Calculated properties

PbSeO3 (P21/m) | LDA | energy of formation: -1.29 eV per atom [observed: formation enthalpy -537.6 kJ/mol (monoclinic, 298 K)]
ordered Sn0.375Si0.125Ge0.5 (P3m1) | GGA-PBEsol | lattice constant a: 4.196 Å | lattice constant c: 13.95 Å | density: 5.266 g/cm³ | mean distance to the nearest neighbour: 2.535 Å | mean distance from Ge to its 4 nearest neighbours: 2.533 Å